r²SCAN run on Hf3PtAl3Ge2(10-10) surface (No. 189), 11.7 Å thick layer finished: surface formation energy = 1.35 J/m^2
r2SCAN+SOC run on BaPd3Ga2 (No. 191), neutral gallium vacancy, 36 atoms per supercell finished: average DOS within approximately ±0.4 eV of the Fermi level = 0.309 states/eV per atom
HISS run on HgZn3Se4 (P3m1) finished: theoretical minimum vertical band gap = 1.546 eV, directionally averaged hole effective mass (harmonic mean) = 0.355 m0
LDA run on CaPdIn4 (P21/m), neutral In vacancy (next to 3 Ca, 6 In and 3 Pd), 24-atom cell, from the pure elements (remark: doubtful: it includes the strain energy of another functional's geometry) finished: defect formation enthalpy ΔHf = 1.89 eV